sodium cadmium antimonide NaCdSb (Pnma, no. 62) by HSE06 + SOC → undoped Seebeck coefficient (a, 300 K) 704 μV/K, undoped Seebeck coefficient (a, 600 K) 337 μV/K, undoped Seebeck coefficient (a, 900 K) 206 μV/K, undoped Seebeck coefficient (b, 300 K) -594 μV/K, undoped Seebeck coefficient (b, 600 K) -371 μV/K, undoped Seebeck coefficient (b, 900 K) -271 μV/K